{"compound": "amorphous HfO2 surface bearing 6.7 OH groups per nm²", "system": "reaction C4H11O3Si* + H* → Si(nBu)(OH)3 at a full inhibitor layer of butyltrihydroxysilane (bound by Si(nBu)(OH)3 + OH* → SiC4H11O3* + H2O; 4.2 per nm²), 1.19 nm² periodic slab model", "method": "rev-vdW-DF2//r2SCAN+rVV10", "remark": "r2SCAN+rVV10 missed its lab check on layers' densities and losses; one patch of a glass that a learned potential made; the reference surface relaxed to a lower form", "activation barrier [eV]": 0.77, "reaction energy (to the adsorbed products) [eV]": 0.21, "reaction energy (to the separated products) [eV]": 2.13, "desorption energy of the gaseous product [eV]": 1.92}